Computed values

1. Zn4SeS3 (space group P-43m), interstitial Si, an ordered alloy: DD-RSH-CAM (remark: a lower state may be missing; a charge may not be stable; this method missed its lab check) transition level above valence band (0/-1) 3.16 eV, transition level below conduction band (0/-1) 0.55 eV
2. beta-Ga2O3 (space group C2/m), P on O's site, on the O site with 3 Ga neighbours at a mean 1.91 Å, net spin 1 μB at charge 0 and 0 μB at charge -1: DD-r²SCAN (remark: one charge is never the lowest (negative U)) transition level above valence band (0/-1) 3.58 eV, transition level below conduction band (0/-1) 1.96 eV